Computed values

Formula, Space group, Method, Result, experiment
rhombohedral LuAgZnTe₃, R3m, r2SCAN+rVV10, energy of formation -0.81 eV/atom, -
tetragonal Li₂CrAs₂, I4̄2d, DFT (PBE), largest atomic moment 2.15 μB; magnetisation 0.23 T; size of the spin polarisation at Fermi level 100 %; lead of parallel spins over the best other order 93 meV per magnetic atom, -
tetragonal SnF₄, I4₁/a, r2SCAN+rVV10, density 5.62 g/cm³; cohesive energy 4.07 eV/atom, "SnF4 (I4/mmm): density 4.78 g/cm³ (292 K), cohesive energy 3.69 eV per atom (heats of formation)"
Cr3F8, P-1, hybrid DFT (HSE06), volume 14.6 Å³/atom, -